First-principles data

Calculations on dilead molybdate (C2/m) (uniaxial strain ∥ [010]: +2%) with DFT-r2SCAN yield a longest distance from O to its first shell of neighbours of 2.321 Å and a mean transverse strain of -0.567 %. With SCAN, we obtain for Ba3S2Se (P-6m2) an energy of formation of -2.35 eV/atom.